SnNi6Te2(100) [No. 107] (film thickness 7.5 Å) was studied in PBEsol, where its density of states within about 0.2 eV of the Fermi energy equals 0.825 states/eV per atom. Within BEEF-vdW, RhLa3Se2 [No. 139] (remark: doubtful: it includes the strain energy of another functional's geometry) is found to have a ΔEf of -1.54 eV/atom. Substitutional Zn on the Au site (5-fold site) in BiGa4Au3Sr2 [No. 21] (on 1 of 9 sublattice sites) was studied in PBEsol, where its density of states within about 0.4 eV of the Fermi energy equals 0.358 states/eV per atom. Within HSE06, a (101) film of CaCoSb2 (about 8 Å thick (on the ordered crystal's own axes), with Sn for the outermost Sb) is found to have a calculated band gap of 0.00 eV. Within SevenNet-l3i5 (machine-learned potential), Mg2Si3O8 [No. 12] is found to have a volume per atom of 9.3 Å³/atom. Zr5YN6(010) [No. 12] (film thickness 9.7 Å) was studied in PBEsol, where its surface energy equals 3.05 J/m^2. Within HSE06, substitutional Si on the Sb site (3-fold site) in kagome metal V3KSb5 (on 1 of 15 sublattice sites) (remark: doubtful: it includes the strain energy of another functional's geometry) is found to have a substitution energy E_sub of 0.32 eV. Within PBEsol, NbTi(001) [No. 129] (film thickness 12.9 Å) is found to have a surface energy of 1.71 J/m^2. Within r2SCAN, a neutral vacancy on the Ru sublattice in RuK2F2Cl4 [No. 12] (36-atom simulation cell, with respect to the elemental phases) is found to have an energy of formation of 7.88 eV. Substitutional Rh on the Si site in chalcopyrite ZnSiP2 [No. 122] (on 1 of 8 sublattice sites) was studied in PBE0, where its calculated largest eigenvalue gap in the neighborhood of the Fermi level equals 0.490 eV, its calculated electronic gap between occupied and empty levels equals 0.000 eV, its net spin magnetic moment per cell equals 1 μB and its largest local spin magnetic moment μ_spin equals 0.421 μB. In the lab, undoped ZnSiP2 (chalcopyrite, I-42d) shows a band gap of 2.1 eV. Within PBEsol, Ag substituting for Nb in A15 Nb3Al [Pm-3n] (1 in 24) is found to have a substitution energy E_sub of 0.24 eV. ThCr2Si2-type Ru2BaAs2(101) (film thickness 3.9 Å) was studied in PBEsol, where its CBM depth below vacuum equals 4.27 eV. Sc16Zr2As6P9S3 [No. 1] (distant dopant pair) was studied in vdW-DF-cx, where its density of states within about 0.4 eV of the Fermi energy equals 0.283 states/eV per atom. Within r2SCAN, substitutional Sn on the Sb site (next to 5 In and 1 Sb) in In3AsSb2 [No. 12] (on 1 of 8 sublattice sites) is found to have a density of states within about 0.4 eV of the Fermi energy of 0.372 states/eV per atom. Within BEEF-vdW, NiRuCaSi2(100) [No. 119] (film thickness 5.9 Å) is found to have a WF of 4.38 eV. Within HSE06, Cd2KF5(100) [No. 71] (film thickness 8.7 Å) is found to have a mean nearest-neighbour distance of 2.242 angstrom, a vertical distance between the film's topmost and bottommost nuclei of 8.205 angstrom and a minimum atomic pair distance r_min of 2.131 angstrom. Nb substituting for Zn in rock-salt ZnO [Fm-3m] (1 in 16) was studied in HSE06 (remark: doubtful: it includes the strain energy of another functional's geometry), where its substitution energy E_sub equals 0.99 eV. Within r2SCAN, substitutional N on the S site (site 2 of 3) in Pb6S5Se [No. 164] (on 1 of 15 sublattice sites) (remark: doubtful: the moment doesn't fit the electron count, so bands are partly filled on this k-mesh) is found to have a net spin magnetic moment per cell of 0.763 μB and a largest local spin magnetic moment μ_spin of 0.112 μB. Within LDA, Zn2Sc(11-20) [No. 191] (film thickness 8.6 Å) (remark: doubtful: it includes the strain energy of another functional's geometry) is found to have a surface energy of 1.80 J/m^2. A neutral vacancy on the N sublattice (site 4 of 8) in In3Sc2Y3N8 [No. 8] (32-atom simulation cell, with respect to the elemental phases) was studied in r²SCAN+D3(BJ), where its energy of formation equals 2.95 eV. Bi2BaO4 [No. 12] was studied in MS0 (remark: doubtful: it includes the strain energy of another functional's geometry), where its ΔEf equals -1.75 eV/atom. Within LDA, a neutral Ti vacancy (site 1 of 2) in Ti6VMoC4 [R3m] (24-atom cell, from the pure elements) (remark: doubtful: it includes the strain energy of another functional's geometry) is found to have an energy of formation of 4.69 eV. Nb5Mn4Ru [P4/mmm] was studied in PBEsol, where its calculated band gap equals 0.00 eV. Within PET-MAD-S 1.6 (machine-learned potential), the (10-10) surface of MgZr3 [R-3m] (9.1 Å film) is found to have a surface energy of 1.53 J/m^2. The (010) surface of AgIn2Te3I [Cm] (11.1 Å film) was studied in AM05, where its valence band maximum below the vacuum level equals 4.82 eV. A neutral vacancy on the I sublattice in MnKSbI6 [No. 149] (27-atom simulation cell, with respect to the elemental phases) was studied in LDA (remark: doubtful: it includes the strain energy of another functional's geometry), where its energy of formation equals 2.46 eV. Within PBEsol, TaFeSr2O6(010) [No. 14] (film thickness 8.4 Å) (remark: not the ground state) is found to have a surface energy of 1.17 J/m^2. Within PET-MAD-S 1.6 (machine-learned potential), a neutral vacancy on the Hf sublattice (site 3 of 3) in TiHf5N6 [No. 10] (24-atom simulation cell, with respect to the elemental phases) is found to have an energy of formation of 2.20 eV. TiVSi4(110) [No. 22] (film thickness 6.0 Å) was studied in r2SCAN, where its density of states within about 0.2 eV of the Fermi energy equals 0.464 states/eV per atom, its spin polarization near EF equals 29.72 % and its largest local spin magnetic moment μ_spin equals 1.542 μB. PtNiIr16 [No. 12] was studied in GFN1-xTB (tight binding), where its volume per atom equals 15.3 Å³/atom. Within PBEsol, a two-dimensional (2D) nanosheet of TiHf2Se6 is found to have a CBM depth below vacuum of 5.34 eV. Within PBEsol, Cu6TaTi2 [No. 191] is found to have a volume per atom of 13.0 Å³/atom.